Relaxed structures from a DFT study of these cases:
- bulk polar (Pca21) Hf0.5Zr0.5O2; ordered alloy, stress-free
- bulk bcc Mo; stress-free
- a shorted capacitor of polar (Pca21) Hf0.5Zr0.5O2 (001) between Mo(110) electrodes; 8 cation planes thick, ordered alloy, bcc Mo strained to fit the film, abrupt single-domain model

They can include metastable forms, forms that only their symmetry keeps from distorting, and reference structures, such as a clean host or a free molecule. Many lattices were held, and may come from another functional. Learned potentials proposed many of the starting structures, and made any amorphous part.

A periodic stack of film and electrode (27 Hf, 55 Mo, 96 O and 21 Zr atoms), relaxed in r2SCAN+rVV10 with its third lattice vector free:
199
Lattice="5.2453 0 0 0.0046 15.1053 0 -0.3443 -6.4531 31.6476" pbc="T T T"
Hf 5.135 4.998 0.041
O 0.809 1.581 0.574
O 3.421 5.983 0.629
O 3.414 11.026 0.643
O 0.785 11.621 0.723
O 3.489 0.968 0.767
O 0.848 6.588 0.813
O 1.447 3.953 1.077
O 4.037 8.58 1.134
O 4.08 3.6 1.19
O 1.398 9.066 1.151
O 4.037 13.615 1.164
O 1.394 14.107 1.166
Hf 0.193 2.566 2.417
Zr 2.782 4.996 2.443
Zr 2.803 10.038 2.436
Zr 2.817 -0.099 2.488
Hf 0.189 7.68 2.474
Hf 0.192 12.682 2.451
O 1.947 1.625 3.132
O 4.582 0.93 3.213
O 4.548 5.985 3.17
O 1.927 6.668 3.215
O 4.574 11.008 3.184
O 1.951 11.72 3.175
O 3.845 3.616 3.693
O 1.197 3.972 3.653
O 3.864 8.652 3.699
O 1.232 9.039 3.712
O 3.889 13.659 3.725
O 1.238 14.057 3.722
Hf 5.101 -0.086 5.006
Zr 2.48 2.607 4.97
Hf 5.093 4.958 4.961
Zr 2.478 7.659 5.003
Hf 5.094 9.999 4.989
Zr 2.475 12.681 5.012
O 3.334 0.897 5.672
O 0.713 1.617 5.695
O 3.352 5.944 5.684
O 0.712 6.647 5.71
O 3.338 10.968 5.682
O 0.707 11.693 5.706
O 4.058 3.589 6.233
O 1.414 3.988 6.215
O 4.055 8.626 6.25
O 1.402 -1.046 6.26
O 1.407 9.026 6.252
O 4.05 13.656 6.263
Zr 2.811 -0.068 7.531
Hf 0.191 2.624 7.502
Zr 2.81 4.967 7.507
Hf 0.192 7.662 7.516
Zr 2.813 10.007 7.531
Hf 0.193 12.696 7.53
O 4.583 0.926 8.215
O 1.954 1.657 8.19
O 4.571 5.971 8.24
O 1.947 6.677 8.215
O 4.59 10.989 8.218
O 1.961 11.732 8.194
O 3.885 -1.44 8.791
O 1.24 -1.033 8.791
O 3.879 3.598 8.773
O 1.236 3.997 8.766
O 3.886 8.629 8.784
O 1.24 9.027 8.784
Zr 2.473 2.606 10.044
Hf 5.101 4.955 10.032
Hf 5.1 9.998 10.049
Hf 5.09 -0.078 10.051
Zr 2.486 7.655 10.053
Zr 2.472 12.692 10.063
O 3.319 0.885 10.707
O 0.686 1.645 10.723
O 3.317 10.948 10.686
O 0.693 11.717 10.724
O 3.359 5.943 10.756
O 0.725 6.637 10.786
O 4.036 -1.449 11.325
O 1.388 -1.027 11.321
O 4.053 3.596 11.312
O 1.406 3.992 11.309
O 4.056 8.618 11.321
O 1.413 9.023 11.302
Hf 0.198 -2.393 12.586
Zr 2.817 -0.078 12.592
Hf 0.191 2.621 12.565
Zr 2.814 4.953 12.564
Hf 0.21 7.668 12.573
Zr 2.818 10.034 12.571
O 4.599 0.905 13.223
O 1.979 1.697 13.174
O 4.636 10.948 13.172
O 2.003 11.787 13.169
O 1.971 6.674 13.277
O 4.55 6.004 13.386
O 1.271 9.031 13.811
O 3.902 -1.461 13.86
O 1.254 -0.998 13.862
O 3.885 3.607 13.851
O 1.244 4.015 13.863
O 3.925 8.633 13.855
Zr 2.429 -2.38 15.123
Hf 5.055 -0.066 15.11
Zr 2.431 2.554 15.083
Hf 5.078 4.921 15.111
Zr 2.558 7.64 15.072
Hf -0.142 10.03 15.051
O 3.221 0.805 15.626
O 3.277 10.924 15.568
O 0.631 11.793 15.571
O 0.622 1.694 15.681
O 0.844 6.592 15.792
O 3.531 6.059 16.064
O 1.434 9.026 16.265
O 3.958 -1.472 16.424
O 1.27 -0.954 16.428
O 3.947 3.57 16.373
O 1.353 3.971 16.462
O 4.047 8.662 16.472
Hf 0.338 7.694 17.473
Hf 2.821 10.135 17.518
Hf 0.172 -2.401 17.588
Hf 2.807 -0.183 17.643
Hf 0.114 2.662 17.645
Hf 2.791 4.845 17.627
O 2.071 -3.125 17.834
O 4.692 10.867 17.948
O 4.242 1.092 18.042
O 1.838 6.476 18.331
O 1.581 1.348 18.382
O 1.347 9.056 18.687
Mo 2.119 -2.703 19.973
Mo 0.826 5.367 20.011
Mo 1.536 -0.07 20.138
Mo 1.426 2.698 20.107
Mo 3.802 4.034 20.131
Mo 3.167 6.84 20.119
Mo 4.835 10.974 20.076
Mo 4.439 -1.428 20.171
Mo 4.127 1.316 20.156
Mo 0.143 8.2 20.307
Mo 2.554 9.593 20.343
Mo 2.181 4.768 22.247
Mo 3.543 -3.444 22.297
Mo 0.704 -2.113 22.282
Mo 3.071 -0.731 22.287
Mo 0.253 0.651 22.277
Mo 2.654 2.011 22.283
Mo -0.182 3.37 22.27
Mo 4.576 6.11 22.256
Mo 1.684 7.467 22.303
Mo 4.044 8.891 22.331
Mo 1.159 10.308 22.313
Mo 1.224 2.694 24.448
Mo 0.735 5.412 24.445
Mo 4.973 -4.158 24.495
Mo 2.147 -2.777 24.469
Mo 4.54 -1.406 24.471
Mo 1.674 -0.045 24.48
Mo 4.068 1.324 24.487
Mo 3.612 4.061 24.458
Mo 3.116 6.81 24.452
Mo 0.246 8.188 24.464
Mo 2.597 9.58 24.498
Mo 2.151 4.729 26.614
Mo 4.569 6.12 26.62
Mo 1.682 7.481 26.621
Mo 1.191 -4.832 26.676
Mo 3.569 -3.513 26.698
Mo 0.69 -2.136 26.651
Mo 3.076 -0.759 26.672
Mo 0.254 0.677 26.684
Mo 2.625 2.019 26.676
Mo -0.244 3.373 26.694
Mo 4.04 8.882 26.672
Mo 1.771 -0.097 28.7
Mo 3.079 6.697 28.667
Mo 0.343 8.23 28.668
Mo 4.587 -1.423 28.757
Mo 3.546 4.148 28.752
Mo 2.668 -5.655 28.908
Mo 4.854 -4.329 28.936
Mo 2.103 -2.914 28.864
Mo 4.02 1.213 28.917
Mo 1.198 2.866 28.878
Mo 0.646 5.42 28.869
O 1.002 -1.459 30.121
O 3.814 -2.744 30.249
O 3.052 2.722 30.251
O 0.375 7 30.38
O 2.971 7.864 30.415
O 0.306 1.876 30.457
Hf 4.727 8.531 31.548
Zr 2.244 -3.922 31.62
Zr 2.109 1.196 31.567
Hf 4.738 3.541 31.587
Zr 2.091 6.252 31.568

A periodic stack of film and electrode (27 Hf, 55 Mo, 96 O and 21 Zr atoms), relaxed in r2SCAN+rVV10 with its third lattice vector free:
199
Lattice="5.2453 0 0 0.0046 15.1053 0 -2.2712 4.5736 31.6561" pbc="T T T"
Hf 5.138 10.038 0.048
O 3.422 0.97 0.64
O 0.84 6.617 0.564
O 3.43 11.036 0.637
O 0.805 1.55 0.724
O 3.505 6.014 0.777
O 0.872 11.623 0.809
O 1.47 8.979 1.07
O 4.044 13.614 1.13
O 1.417 14.094 1.148
O 4.034 3.539 1.164
O 1.408 4.028 1.17
O 4.086 8.633 1.194
Hf 0.208 7.596 2.414
Zr 2.789 10.036 2.445
Zr 2.814 15.08 2.435
Hf 0.198 2.611 2.454
Zr 2.831 4.937 2.495
Hf 0.198 12.715 2.472
O 1.961 6.663 3.129
O 4.583 0.934 3.179
O 1.959 1.654 3.175
O 4.6 5.959 3.209
O 4.561 11.018 3.164
O 1.937 11.706 3.215
O 1.204 9.008 3.647
O 3.897 3.586 3.726
O 1.245 3.988 3.723
O 3.853 8.651 3.693
O 3.873 13.686 3.696
O 1.24 14.077 3.709
Zr 2.479 2.611 5.015
Hf -0.135 4.948 5.009
Zr 2.488 7.645 4.971
Hf -0.146 9.991 4.961
Zr 2.485 12.695 5.003
Hf -0.144 15.032 4.99
O 3.338 0.894 5.676
O 0.707 1.625 5.699
O 3.338 5.928 5.663
O 0.718 6.655 5.689
O 3.357 10.977 5.677
O 0.716 11.685 5.705
O 4.062 8.623 6.233
O 1.417 9.026 6.212
O 4.059 13.659 6.249
O 4.05 3.584 6.262
O 1.407 3.989 6.259
O 1.411 14.062 6.25
Hf 0.193 2.625 7.53
Zr 2.816 4.968 7.53
Hf 0.197 7.66 7.502
Zr 2.815 10.003 7.507
Hf 0.197 12.695 7.516
Zr 2.818 15.042 7.531
O 1.963 1.663 8.185
O 4.59 5.957 8.205
O 1.961 6.696 8.181
O 4.576 11.003 8.236
O 1.953 11.713 8.209
O 4.596 16.02 8.212
O 3.889 3.593 8.786
O 1.245 4.002 8.787
O 3.884 8.631 8.771
O 1.242 9.034 8.763
O 3.891 13.661 8.782
O 1.245 14.062 8.782
Hf -0.152 4.955 10.048
Zr 2.475 7.64 10.042
Hf -0.142 9.987 10.033
Hf -0.143 15.027 10.05
Zr 2.471 2.619 10.06
Zr 2.489 12.687 10.054
O 0.69 1.645 10.712
O 3.319 5.916 10.696
O 0.687 6.681 10.711
O 3.319 15.978 10.681
O 3.361 10.974 10.755
O 0.728 11.67 10.782
O 4.036 3.582 11.316
O 1.389 4.006 11.315
O 4.052 8.626 11.311
O 1.406 9.026 11.307
O 4.057 13.646 11.32
O 1.413 14.054 11.302
Hf 0.2 2.637 12.576
Zr 2.82 4.956 12.589
Hf 0.194 7.654 12.563
Zr 2.815 9.982 12.569
Hf 0.213 12.697 12.575
Zr 2.82 15.063 12.572
O -0.638 5.932 13.206
O 1.98 6.729 13.166
O -0.605 15.978 13.166
O 2 16.814 13.165
O 1.971 11.701 13.281
O -0.693 11.033 13.389
O 3.907 3.564 13.848
O 1.276 14.06 13.812
O 1.256 4.026 13.853
O 3.89 8.635 13.852
O 1.247 9.043 13.861
O 3.929 13.66 13.852
Zr 2.435 2.656 15.117
Hf -0.188 4.959 15.103
Zr 2.437 7.581 15.086
Hf -0.164 9.947 15.119
Zr 2.565 12.671 15.08
Hf -0.141 15.057 15.051
O 3.232 5.833 15.595
O 3.294 15.972 15.563
O 0.656 16.799 15.6
O 0.63 6.708 15.697
O 0.877 11.599 15.815
O 3.57 11.118 16.077
O 1.432 14.04 16.269
O 3.973 3.551 16.411
O 1.267 4.067 16.418
O 3.949 8.602 16.374
O 1.349 8.983 16.453
O 4.055 13.71 16.465
Hf 0.325 12.718 17.468
Zr 2.806 15.182 17.547
Hf 0.173 2.626 17.587
Hf 0.115 7.688 17.636
Zr 2.806 4.816 17.677
Zr 2.775 9.893 17.654
O 2.1 17.07 17.866
O -0.55 15.905 17.985
O -1.053 6.159 18.063
O 1.544 6.373 18.425
O 1.832 11.539 18.376
O 1.312 14.074 18.71
Mo 0.799 10.42 20.033
Mo 2.104 17.429 20.005
Mo 1.387 7.749 20.13
Mo 3.138 11.895 20.145
Mo -0.411 16.031 20.111
Mo -0.81 3.623 20.191
Mo 1.508 4.979 20.159
Mo -1.147 6.384 20.168
Mo 3.775 9.096 20.154
Mo 0.108 13.25 20.326
Mo 2.515 14.63 20.364
Mo 3.049 4.313 22.294
Mo 0.222 5.701 22.295
Mo 2.617 7.066 22.287
Mo -0.218 8.441 22.291
Mo 2.147 9.836 22.272
Mo -0.703 11.178 22.297
Mo 1.652 12.522 22.344
Mo 1.129 15.348 22.34
Mo 3.526 16.704 22.308
Mo 0.695 18.04 22.3
Mo -1.237 13.936 22.374
Mo -0.745 3.631 24.475
Mo 1.652 5.001 24.482
Mo -1.208 6.371 24.476
Mo 1.184 7.758 24.462
Mo -1.675 9.131 24.466
Mo 0.692 10.481 24.487
Mo 3.08 11.856 24.514
Mo 0.226 13.241 24.508
Mo 2.594 14.632 24.523
Mo -0.286 16.009 24.535
Mo 2.116 17.381 24.507
Mo 0.204 5.676 26.626
Mo 2.627 7.065 26.635
Mo -0.254 8.425 26.634
Mo 3.057 4.316 26.719
Mo 2.106 9.812 26.682
Mo -0.747 11.199 26.699
Mo 1.629 12.51 26.721
Mo -1.248 13.894 26.685
Mo 1.143 15.283 26.707
Mo -1.686 16.717 26.726
Mo 0.688 18.07 26.717
Mo 1.139 7.636 28.686
Mo -1.602 9.162 28.692
Mo -0.165 15.939 28.739
Mo 1.612 5.102 28.783
Mo 2.641 14.601 28.779
Mo -1.299 6.358 28.897
Mo 0.736 10.391 28.934
Mo 0.158 13.114 28.884
Mo -0.725 18.921 28.893
Mo 2.923 11.694 28.966
Mo 2.077 17.248 28.952
O -0.939 14.564 30.138
O 1.85 13.305 30.297
O 1.126 18.765 30.284
O -1.528 7.951 30.413
O 1.047 8.793 30.443
O -1.594 17.921 30.475
Hf 0.166 7.219 31.598
Hf 2.805 9.49 31.56
Hf 0.342 12.149 31.646
Hf 0.194 17.272 31.595
Hf 2.824 19.608 31.593
